First-principles data

Compound  Symmetry  Case  Method  Electron work function [eV]
(041) La₂Ni₂Ag surface  Cmmm, no. 65  no spin  r2SCAN  2.69
Ti4N5  I4/m  (130) surface  r2SCAN  3.71